DFT results

Na2LaSbS4 (space group P2/m) | LDA | hole conductivity effective mass (directional harmonic mean) 0.417 mₑ
CsRb3Sr4Sb4 (space group I4mm) | HSE06 | hole conductivity effective mass (directional harmonic mean) 0.914 mₑ | Hill shear modulus 6.99 GPa | Young's modulus E in the Hill approximation 18.33 GPa | RbSrSb–CsSrSb mixing energy (P4/nmm endmembers as reference) 1.162 meV/atom | Poisson's ratio (Voigt–Reuss–Hill average) 0.310 | vL (polycrystal) 2.646 km s⁻¹
Ag3InTiSe4 (space group P-43m) | rMS-RPBEl | hole conductivity effective mass (directional harmonic mean) 0.644 mₑ
Y2O3 (space group C2/m) | MS-PBEl | hole conductivity effective mass (directional harmonic mean) 0.921 mₑ
Sb2SeTe2 (space group C2/m), sheet, 1 layer | LDA (remark: doubtful) | hole conductivity effective mass (directional harmonic mean) 0.239 mₑ
K2LaO6At (space group Fm-3m) | TASK (remark: doubtful) | hole conductivity effective mass (directional harmonic mean) 2.425 mₑ
HfTeSe4 (space group P2/m), nanosheet, 1 layer | r2SCAN+D3(BJ) | hole conductivity effective mass (directional harmonic mean) 0.278 mₑ
Sr3As2P (space group P-62m) | BEEF-vdW (remark: doubtful: the gap is so narrow that the bands may be inverted) | hole conductivity effective mass (directional harmonic mean) 0.589 mₑ
KTlSe3 (space group Cmc21) | WC | hole conductivity effective mass (directional harmonic mean) 0.959 mₑ
CsKTe3 (space group Cmc21) | MGGAC (remark: doubtful) | hole conductivity effective mass (directional harmonic mean) 1.583 mₑ
Cs4BiSbO5 (space group Cm) | LAK (remark: doubtful) | hole conductivity effective mass (directional harmonic mean) 2.987 mₑ
InGaSe2 (space group Pmma) | LDA | hole conductivity effective mass (directional harmonic mean) 0.169 mₑ